encounter complex for gas-phase conversion of Zr(C₂H₅)F₃ and Zn(C₂H₅)₂ into Zr(C₂H₅)₂F₂ and Zn(C₂H₅)F by ligand exchange, multiplicity = 1 by ωB97X-D3(BJ) => r_Zr–F (bond cleaved in the reaction) 1.93 Å, Zr-F Mayer bond order (bond broken by the reaction) 0.86, r_Zn–C (bond cleaved in the reaction) 1.98 Å, Zn-C Mayer bond order (bond broken by the reaction) 0.88, r_Zr–C (bond formed during the reaction) 2.87 Å, Mayer bond order (MBO) of the Zr–C bond created during the reaction 0.14